When Ca on Hf's site next to N on O's site in monoclinic HfO2 (P21/c) (charge +3, at a 3-fold site of O, C1 symmetry) is calculated with HSE06 at r2SCAN's lattice (remark: the structure may be metastable in r2SCAN), the mean distance from N to 2 O neighbours (for the defect's N, 96-site cell, one k-point) is 1.391 Å.

We ran PBEsol with a finer k-mesh on r2SCAN+rVV10 geometries on a short-circuited Ru(0001)/ZrO$_2$(111)/Ru(0001) capacitor with a polar Pca2_1 film (6 cation planes thick, hcp Ru strained to fit the film, abrupt single-domain model, polarization counted from cubic fluorite, with 1/2 O added for each outermost cation at its top interface, polarized away from the top interface) (remark: the same calculation in HSE06 missed its lab check) and found that its electron barrier (interface that the polarization points away from) is 1.79 eV, its electron barrier (interface that the polarization points toward) is 1.62 eV, its hole barrier (interface that the polarization points away from) is 2.02 eV and its hole barrier (interface that the polarization points toward) is 2.19 eV.

We ran r2SCAN on an In atom (bonded to 5 O; 3.07 Å from the defect) at an O vacancy with one H 2.1 Å away (charge -1; as H on metal; the missing O was bonded to 2 Ga and 1 Zn; the metals nearest to the vacant site are Ga at 1.4 Å, Ga at 1.4 Å, Zn at 2.1 Å, In at 3.1 Å and Zn at 3.1 Å) in amorphous indium gallium zinc oxide with an atomic ratio of In:Ga:Zn = 1:1:2 (remark: such values missed their lab check, which had only other elements; a learned potential made the glass; metals trap two of the electrons, and in HSE06 such forms are almost never as stable as charge +1) and found that its quadrupole coupling C_Q of ¹¹⁵In is -323 MHz and its field-gradient asymmetry η is 0.73.

We ran PBEsol on HSE06 geometries on Nb at a substitutional site in Ge (experimental a₀, defect charge -1, spin state S = 1, approx. Td) and found that its net spin on all the Ge atoms is 0.60 electrons and its net spin on all the Nb atoms is 1.40 electrons.

When Cd on In's site next to P on In's site in zinc-blende InP (F-43m) (charge -1) is calculated with r2SCAN, the Bader charge of P (one atom 4.8 Å from the defect's centre) is -0.82 e, the Bader charge of P (one atom 5.0 Å from the defect's centre) is -0.81 e, the Bader charge of In (one atom 5.2 Å from the defect's centre) is 0.80 e and the Bader charge of P (one atom 5.3 Å from the defect's centre) is -0.82 e.

We ran PBEsol ΔSCF on r2SCAN+rVV10 geometries on a C atom (bonded to H and 2 C, and to Ni of the surface) of adsorbed MgCp2 (with a ligand detached from its metal) on clean NiAl(110) slab (adsorbed at a surface density of 1.08 × 10¹⁴ per cm²) (remark: its lab check passed, but had no case like this; partly dissociated, with a bond stretched by over 18%) and found that its core-level C 1s binding energy (from the Fermi level, calibrated to one measured line) is 284.14 eV.

We ran r2SCAN on dissolved V in Nb2N (P-31m) (rich limits set by the pure elements or spontaneous vacancies, ignoring other compounds) (remark: this method missed its lab check) and found that its equilibrium activation energy of diffusion by Nb vacancies, from its most stable site (Nb-rich) is 5.76 eV and its equilibrium activation energy of diffusion by Nb vacancies, from its most stable site (N-rich) is 4.18 eV.

We ran harmonic transition-state theory on RPBE//rev-vdW-DF2 on the reaction Ti(N(CH3)2)2Cl2* → Ti(CH3NCH2)(N(CH3)2)Cl2* + H* on Al-terminated Al3Ti(110) precovered with 2.9 CH3CH(CH2)CH3 per nm² (cell cross-section 1.4 nm^2) (remark: the layer rearranges into a higher form than its reference, and a lower one may exist; the search may have missed a lower arrangement of the layer; may be too fast, as any rise to the separated fragments isn't counted; the reactant is unbound in this method, so this means little) and found that its log10 of the forward rate constant in s⁻¹ (200 °C) is 0.1, its log10 of the forward rate constant in s⁻¹ (300 °C) is 2.4 and its log10 of the forward rate constant in s⁻¹ (400 °C) is 4.0.

We ran r2SCAN on N diffusion along the coincidence interface of Cu(111) with N-terminated wurtzite AlN(000-1) (13:9 lattice match, 13.9° rotation, strains of -2.2% and -2.2% in AlN) (remark: this method missed its lab check; an idealized interface; the cell's two interfaces act on each other across the thin layer) and found that its migration barrier of the interstitial N (along [-101]) is 0.54 eV and its migration barrier of the interstitial N (along [1-21]) is 0.54 eV.

We ran LAK on r2SCAN geometries on F-43m ZnTe containing 2.8×10²⁰ cm⁻³ of In_Zn defects (1.56% of Zn sites) (periodically arranged neutral impurities, cell dimensions from r2SCAN+rVV10 for the undoped crystal, no spin-orbit interaction) (remark: not checked against measurements) and found that its shift on doping of the lowest level into which the conduction band edge splits (minority spin) is -0.058 eV, its spectral weight of the lowest level into which the conduction band edge splits (minority spin) is 68 %, its shift on doping of the second-lowest level into which the conduction band edge splits (minority spin) is 0.071 eV and its spectral weight of the second-lowest level into which the conduction band edge splits (minority spin) is 31 %.

We ran non-spin-polarized r2SCAN+rVV10//rev-vdW-DF2 on COOH* → CO* + OH* on ZrSi$_2$(021) (remark: the same calculation in rev-vdW-DF2 missed its lab check; these minima needn't be the lowest) and found that its forward barrier from the local minimum just before the transition state is 0.546 eV and its reverse barrier from the local minimum just after the transition state is 0.030 eV.

We ran RPBE//rev-vdW-DF2 on bond cleavage in adsorbed SiF$_3$ yielding SiF$_2$* + F* on the Mo/Si termination of tetragonal MoSi$_2$(110) (remark: not checked against measurements) and found that its reaction energy (each species adsorbed separately) is 0.69 eV.

When Ir on Ti's site in tetragonal SrTiO3 (I4/mcm) (charge 0, spin 1/2, about C1 symmetry, nucleus: Sr with 12 O at 2.65 to 2.87 Å, 3.38 Å from the atom with the most spin) is calculated with HSE06 (remark: some of the distortion may be the host's own; the isotropic part lacks core polarization), the principal ⁸⁷Sr hyperfine value (smallest in size) is -0.14 MHz, the principal ⁸⁷Sr hyperfine value (middle in size) is -0.24 MHz and the principal ⁸⁷Sr hyperfine value (largest in size) is -0.60 MHz.

When an Al atom (in C4H10AlO; bonded to O and C, and to Si of the surface) of the adsorbed product of the step Si-H* + AlMe2(OiPr) → Si-AlMe(OiPr)* + CH4 on Si$_{0.5}$Ge$_{0.5}$(100)-2×1 with 1 ML of H (one on every dimer atom) (adsorbed at a surface density of 0.82 × 10¹⁴ per cm²) is calculated with HSE06 ΔSCF on r2SCAN+rVV10 geometries (remark: its lab check passed, but had no case like this; one random arrangement of the alloy; its calibration, in a metal, may not carry over; the product may have lower forms), the core-level Al 2p3/2 binding energy (from the vacuum level of the adsorbate-free surface, calibrated to one measured line) is 78.11 eV.

We ran optB88-vdW//rev-vdW-DF2 on the reaction Ru(dmbd)(CO)3* → Ru(CO)3* + dmbd* on Al-terminated RuAl(100) precovered with 16.1 H per nm² (1.61 nm² cell, dmbd: 2,3-dimethylbutadiene) (remark: the same calculation in rev-vdW-DF2 missed its lab check on clean surfaces' barriers; DFT didn't follow the whole path) and found that its activation barrier from the adsorbed reactant is 0.27 eV and its energy of the transition state relative to the gas-phase reactant is -2.21 eV.

We ran a mean-field microkinetic model on RPBE//rev-vdW-DF2 (worse than guessing on published processes) on thermal-mode ALD of Ni$_2$Al$_3$, step 1 Ni(CH$_2$CHCH$_2$)$_2$, step 2 Al(CH$_3$)$_3$, on the Al-terminated Ni$_2$Al$_3$(10$\bar{1}$1) growth surface (doses: 10 Pa for 2 s then 100 Pa for 10 s, with 5 s purges) (remark: this model missed its lab check; growth from the precursor alone may be false; the precursor already loosens a ligand as it lands; the model has no sink for the precursor's carbon, so any that stays limits growth; saturation is unsure, as dense layers rebuild the surface; no growth of Ni2Al3, with solid C favoured; that may be false, as this functional puts deposition too far uphill) and found that its net Al growth per cycle (200 °C) is 0.035 atoms/nm² and its net Ni growth per cycle (200 °C) is 0.035 atoms/nm².

We ran ωB97M-V//ωB97X-D3(BJ) on the gas-phase reaction GeH$_3$OH + H$_2$O → GeH$_2$(OH)$_2$ + H$_2$ (remark: this method missed its lab check on activation energies) and found that its activation enthalpy at 298 K (from separated reactants, singlet path) is 156.6 kJ/mol.

When the gas-phase dissociation Si(nBu)F3 → SiF3 + nBu is calculated with CCSD(T)//ωB97X-D3(BJ) (remark: not checked against measurements), the bond dissociation energy at 0 K is 4.24 eV.

When the band of the rock of CH3 bonded to N (the highest in wavenumber of 4 such; one mode per cell) at the reacting site before the step NMe2* → MeN=CH2* + H* (earlier: NMe2 is adsorbed alone) on bare molybdenum (110) substrate (supercell cross-section 1.1 nm²) is calculated with PBEsol (remark: such values missed their lab check in r2SCAN+rVV10), the harmonic wavenumber is 1147 cm-1.

When an ordered monolayer of the thiol C4H10S (R-SH → RS* + ½ H2, R = butyl) on unmodified TiC (100) surface (4.29 molecules per square nanometre, with 2 in the computational cell) is calculated with rev-vdW-DF2 (remark: not checked against measurements), the reaction energy per molecule (from the uncoated surface and the gas, negative if favourable) is -0.96 eV, the reaction energy per area (from the uncoated surface and the gas, negative if favourable) is -4.1 eV/nm² and the work function of the uncoated surface is 4.70 eV.

When a Ga atom (bonded to 5 O at 1.87 to 2.06 Å) in amorphous indium gallium zinc oxide with an atomic ratio of In:Ga:Zn = 1:4:1 (melt-quench model no. 5, without defects) is calculated with r2SCAN (remark: such values missed their lab check; a learned potential made the glass), the quadrupole coupling C_Q of ⁷¹Ga is 20.4 MHz and the field-gradient asymmetry η is 0.45.

We ran LDA on a perovskite cell of 8 BaTiO$_3$ units with co-substitution of 2 Ba by La and 2 Ti by Sc (one SQS realization, zero-stress geometry, s.g. Cm) (remark: not checked against measurements) and found that its computed band gap is 2.2 eV.

We ran r2SCAN on r2SCAN+rVV10 geometries on a surface Al atom (bonded to 3 O, and to S of the adsorbate; 0.5 Å above the adsorbate-free surface's top heavy atom) beside intact adsorbed COS on Al$_2$O$_3$(0001) (α phase, clean surface) (adsorbed at a surface density of 0.73 × 10¹⁴ per cm²) and found that its Bader charge of Al (ground state) is 2.44 e and its Bader charge of Al (with the core hole, counting its charge) is 2.75 e.

When sigma-5 (310)[001] symmetric tilt grain boundary in fcc Cu with Li impurity (solute swapped for a Cu atom 2.7 Å from the plane of the boundary, one per 0.81 nm² of boundary area) is calculated with r2SCAN (remark: this method missed its lab check), the segregation energy from a substitutional site in bulk Cu (negative if bound) is -0.05 eV.

When S on C's site next to S on C's site in C (Fd-3m) (charge +1, C2h symmetry, atom: the other of the defect's two S, with 3 C and 1 S as neighbours) is calculated with r2SCAN, the single-atom (Einstein) wavenumber (stiffest axis, with all other atoms held) is 864 cm-1, the single-atom (Einstein) wavenumber (middle axis, with all other atoms held) is 541 cm-1 and the single-atom (Einstein) wavenumber (softest axis, with all other atoms held) is 529 cm-1.

We ran ωB97M-V/C-PCM//B3LYP-D4 on the Si-O bond-breaking step in wet etching of Hf silicate by aqueous H$_3$PO$_4$ (cluster model SiF$_3$-OHf(OH)$_3$) (plus 3 explicit H2O, etchant conc. 1 M, proceeding associatively) (remark: this method missed its lab check; the change with temperature is unreliable; the metal has fewer neighbors than in many solids, so may react far more easily than its film; the metal may hold too few waters; forms with a further bridge, which can be much lower, were left out) and found that its log10 of the Eyring rate per bond in s⁻¹ (80 °C, 1 mol/L of etchant) is 3.9 and its log10 of the Eyring rate per bond in s⁻¹ (160 °C, 1 mol/L of etchant) is 5.7.

We ran PBE0-D3(BJ)//ωB97X-D3(BJ) on the gas-phase insertion reaction of GeH$_2$ with HfF$_4$ giving Hf(GeH$_2$F)F$_3$ (remark: the same calculation in ωB97M-V missed its lab check on transition metals' reaction enthalpies; the bond is only partly broken in the product) and found that its reaction enthalpy at 298 K is -63.6 kJ/mol.

We ran r2SCAN molecular dynamics on a primary knock-on nitrogen atom in GaN (No. 186) (wurtzite, PKA bonded to 4 Ga, 192-atom supercell at 0 K, recoil direction [-0.79 -0.21 1 -0.34], 40° from the direction to a bonded neighbor, impact parameter 1.2 Å with the Ga atom 1.5 Å ahead, single trajectory at a PKA energy of 42.8 eV) and found that its number of vacant Ga sites left is 0.00, its number of vacant N sites left is 1, its number of atoms left out of place (interstitial, shifted or on another element's site) is 2, its number of atoms that took a like atom's site is 1 and its final distance of the struck atom from its site is 3.1 Å.

When H diffusion along the coincidence interface of Mo(110) with TiN(001) (12:10 lattice match, 26.2° rotation, strains of -1.9% and -4.1% in TiN) is calculated with RPBE (remark: the same calculation in r2SCAN missed its lab check; an idealized interface), the activation energy including any defect formation (along [-111]) is 0.51 eV, the activation energy including any defect formation (along [1-12]) is 0.51 eV, the activation energy in the easiest direction minus the bulk's is 0.35 eV and the activation energy in the easiest direction minus the bulk's, plus the segregation energy is -0.54 eV.

We ran PBE0-D3(BJ)//ωB97X-D3(BJ) on the gas-phase dissociative electron attachment e⁻ + MgCp(OSiMe3) → Mg(OSiMe3) + Cp⁻ (remark: not checked against measurements) and found that its thermochemical threshold energy at 0 K is 1.70 eV.

We ran PW6B95-D3(BJ)//ωB97X-D3(BJ) on the gas-phase ligand exchange IrCl3 + SiH3N(CH3)2 → Ir(N(CH3)2)Cl2 + SiH3Cl (remark: not checked against measurements; strong spin-orbit coupling is left out) and found that its reaction enthalpy at 298 K is -104.1 kJ/mol.

We ran r2SCAN+rVV10 on wurtzite GaN co-doped with Be (4.17% of cation sites) and Si (4.17% of cation sites) (fully relaxed, single Ga$_{44}$Be$_2$Si$_2$N$_{48}$ SQS) and found that its mean Bader charge of Ga is 1.67 e, its mean Bader charge of Be is 1.73 e, its mean Bader charge of Si is 3.14 e and its mean Bader charge of N is -1.73 e.